PBEsol predicts that InAlS3 (P6_3/mmc) (+2% (10-10) biaxial strain) has a ΔE vs. the undeformed cell of 5.743 meV/atom and a half-trace of the in-plane stress tensor (compression negative) of 2.269 GPa.
r2SCAN gives CaSeO3 (P2_1/c) (-0.75% (010) biaxial strain) a ΔE vs. the undeformed cell of 0.889 meV/atom and a half-trace of the in-plane stress tensor (compression negative) of -0.986 GPa.